Calculated properties

When CaLi$_{3}$N$_{4}$PSr [P2$_{1}$, no. 4] is calculated with r²SCAN, the ρ$_{calc}$ is 3.22 g/cm3, the energy above the convex hull of competing phases is -25 meV/atom and the cohesive energy per atom is 4.13 eV/atom. When Co$_{2}$CuInS$_{4}$ [I$\bar{4}$2m, no. 121] is calculated with r²SCAN, the shear elastic modulus is 32 GPa and the E is 83 GPa. Experiment gives FeNi3 (Cu3Au type, Pm-3m) a saturation moment per atom of 1.2 μB (0 K, ordered state). We ran r²SCAN on FeNi$_{3}$ [P6$_{3}$/mmc, no. 194] and found that its magnetic moment is 1.31 μB per atom. We ran r²SCAN on Al$_{4}$Ga$_{2}$O$_{9}$ [P$\bar{3}$c1, no. 165] and found that its ρ$_{calc}$ is 4.88 g/cm3, its energy above the convex hull of competing phases is 14 meV/atom and its cohesive energy per atom is 5.93 eV/atom.